{"compound": "dimerized Si(100)-(2×1), θ(H) = 1 ML, one H on every dimer atom", "system": "reaction Si-H* + AlCl3 → Si-AlCl2* + HCl (ligand exchange on a hydrogen-ended surface), surface cell area 1.18 nm²", "method": "transition-state theory on r2SCAN+rVV10", "remark": "not checked against measurements; the products lie above the transition state", "lg(k/s⁻¹), adsorbed state → TS, at 300 °C": 0.4, "lg(k/s⁻¹), adsorbed state → TS, at 400 °C": 2.3}